First-principles data

Formula & Symmetry & Theory & Remark & Energy of mixing from Mo3VS2Se6 and Mo3VTe2Se6 in the Pm structure [meV/atom] \\
\hline
Mo3VTeSSe6 & Pm & DFT (LDA) & doubtful: it includes the strain energy of another functional's geometry & -5.758 \\